gas-phase dissociation GeMe3(dmp) → GeMe2(dmp) + CH3, dmp: 3-dimethylaminopropyl / B2GP-PLYP-D3(BJ)//ωB97X-D3(BJ) (remark: not checked against measurements) / bond dissociation energy (BDE) at 0 K: 3.33 eV